Simulation summary

Task: estimate the r2SCAN meta-GGA result for interstitial H in amorphous In-Al-Zn-O with an In:Al:Zn atomic ratio of 3:1:2 (154-atom sample no. 4) (remark: a learned potential made the glass; not checked against measurements).
Answer: average site energy over all O sites, referenced to the lowest-energy configuration found, q = +1 0.99 eV and spread (standard deviation) of the site energies over all O sites, charge state +1 0.37 eV

Q: What does r2SCAN meta-GGA give for H interstitial in amorphous In-Si-O (In:Si = 5:1) (155-atom sample no. 6) (remark: a learned potential made the glass; not checked against measurements)?
A: The average site energy over all O sites, referenced to the lowest-energy configuration found, q = +1 is 1.12 eV and the spread (standard deviation) of the site energies over all O sites, charge state +1 is 0.45 eV.